First-principles data

1. Zr6C2O [Pnnm]: r²SCAN cell volume per atom 16.7 Å³/atom
2. W2U11Li8Na2O44 [P-1]: r²SCAN cell volume per atom 13.3 Å³/atom
3. TiNi2P2 [P-3m1]: r²SCAN cell volume per atom 13.2 Å³/atom
4. La2ZnGa10 [I4/mmm]: r²SCAN cell volume per atom 19.8 Å³/atom
5. HgTl2GeSe4 [I-42m]: r2SCAN+rVV10 cell volume per atom 27.0 Å³/atom
6. PdNi2Ge [P4/mmm]: r²SCAN cell volume per atom 12.3 Å³/atom
7. InBi2O5 [Pnma]: r²SCAN cell volume per atom 14.8 Å³/atom
8. MnPt6Ag [P4/mmm]: r²SCAN cell volume per atom 15.3 Å³/atom